formula	functional	remark	energy of the substitutional Mg above the most stable state of Mg there [eV]	energy of the pair of substitutional Mg and a vacancy on Al sites above the most stable state of Mg there [eV]	energy of the Mg interstitial or interstitialcy above the most stable state of Mg there [eV]
Mg in fcc Al: grain-boundary diffusion, Σ9 (221)[1$\bar{1}$0] symmetric tilt	DFT (r2SCAN)	this method missed its lab check	0.00	0.08	0.78